A neutral B interstitial defect (B_i) in MgCu9In2 (No. 12) (supercell of 36 atoms) was studied in WC, where its density of electronic states g(E) within roughly 0.4 eV on either side of the Fermi level equals 0.339 states/eV per atom.
Cu substituting for Ti (15-fold site) in Ti5Ge3 (P63/mcm) (1 in 20) was studied in vdW-DF-cx, where its density of electronic states g(E) within roughly 0.4 eV on either side of the Fermi level equals 0.725 states/eV per atom.
Within HSE06, ordered LaPd2Sb1.5As0.5 (No. 115) is found to have a density of electronic states g(E) within roughly 0.4 eV on either side of the Fermi level of 0.296 states/eV per atom.
Ti9VSi6 (No. 149) was studied in HSE12s, where its density of electronic states g(E) within roughly 0.4 eV on either side of the Fermi level equals 0.406 states/eV per atom.
molybdenum mononitride (No. 194) was studied in AM05, where its density of electronic states g(E) within roughly 0.4 eV on either side of the Fermi level equals 0.421 states/eV per atom.
A neutral Pd vacancy (V_Pd) (4-fold site) in Pd6Ge2S (No. 157) (supercell of 27 atoms) was studied in vdW-DF-cx, where its density of electronic states g(E) within roughly 0.4 eV on either side of the Fermi level equals 0.408 states/eV per atom.
Within HISS, neutral Ir on the Sn site (Ir_Sn) in BaIr2GaSn (No. 129) (supercell of 30 atoms) is found to have a density of electronic states g(E) within roughly 0.4 eV on either side of the Fermi level of 0.361 states/eV per atom.
Within r2SCAN, a neutral Mo vacancy (V_Mo) (14-fold site) in Mo4Cr3 (No. 191) (supercell of 28 atoms) is found to have a density of electronic states g(E) within roughly 0.4 eV on either side of the Fermi level of 0.910 states/eV per atom.
Sc8As3Se4 (No. 12) was studied in MVS, where its density of electronic states g(E) within roughly 0.4 eV on either side of the Fermi level equals 0.457 states/eV per atom.
Within HSE06, a Zr dopant on a Hf site (Zr_Hf) (14-fold site) in Hf3Ru4Al (No. 166) (1 in every 12 substituted) is found to have a density of electronic states g(E) within roughly 0.4 eV on either side of the Fermi level of 0.311 states/eV per atom.
La4Si3 (I-43d) was studied in rSCAN (remark: doubtful: the average over energy may be far from the value at the Fermi level itself, and can even change the other way), where its density of electronic states g(E) within roughly 0.4 eV on either side of the Fermi level equals 0.433 states/eV per atom.
Within TM, AlB2-type TiB2 (P6/mmm) is found to have a density of electronic states g(E) within roughly 0.4 eV on either side of the Fermi level of 0.141 states/eV per atom.